First-principles data

V2MnIr2Ru (I4mm) was studied in vdW-DF (remark: doubtful: it includes the strain energy of another functional's geometry), where its V2MnRu3–V2MnIr3 mixing energy (P4/mmm endmembers as reference) equals 0.138 meV atom⁻¹.